Computed values

Within DD-PBE0 on HSE06 geometries, Re replacing Si in 4H-SiC (space group P63mc, #186) (4H polytype, charge +1, spin 1, on the quasi-cubic site of Si, about C3v symmetry, nucleus: Si with 4 C at 1.87 to 1.91 Å, 3.09 Å from the atom with the most spin, mean of 3 alike) is found to have a Voronoi spin population of the atom of 0.023 electrons.

F on O's site next to Ti on Hf's site in HfO2 (space group Pca21) (charge +2, spin 1/2, on the O site with 3 Hf at a mean 2.10 Å, about C1 symmetry, nucleus: Hf with 7 O at 2.11 to 2.22 Å, 2.16 Å from the atom with the most spin) was studied in r2SCAN on HSE06 geometries (remark: the electron may be partly the host's own), where its Voronoi spin population of the atom equals -0.008 electrons.

Interstitial Ca in diamond cubic Si (space group Fd-3m) (charge 0, spin 1, about C3v symmetry, nucleus: Si with 4 Si at 2.34 to 2.49 Å and 1 Ca at 2.82 Å, 2.82 Å from the atom with the most spin, mean of 3 alike) was studied in r2SCAN on HSE06 geometries (remark: probably depends on the cell's size), where its Voronoi spin population of the atom equals 0.051 electrons.

Cl replacing O complexed with Nb replacing Zr in monoclinic ZrO2 (space group P21/c, #14) (charge +1, spin 1/2, on the O site with 3 Zr at a mean 2.09 Å, about C1 symmetry, nucleus: Nb with 6 O at 2.03 to 2.20 Å and 1 Cl at 2.37 Å, part of the defect and with the most spin) was studied in DD-PBE0 on HSE06 geometries, where its Voronoi spin population of the atom equals 0.730 electrons.

Ni replacing Sn in rutile SnO2 (charge -1, spin 3/2, about D2h symmetry, nucleus: Ni with 6 O at 2.00 to 2.03 Å, part of the defect and with the most spin) was studied in DD-PBE0 on HSE06 geometries (remark: the ground state is unsure), where its Voronoi spin population of the atom equals 2.203 electrons.

Within DD-PBE0 on HSE06 geometries, Al replacing Hf complexed with W replacing Hf in ordered Hf0.5Zr0.5O2 (space group Pc, #7) (polar orthorhombic phase, Hf and Zr in alternate (001) planes, charge -2, spin 3/2, about C1 symmetry, nucleus: W with 6 O at 2.07 to 2.17 Å, part of the defect and with the most spin) is found to have a Voronoi spin population of the atom of 2.186 electrons.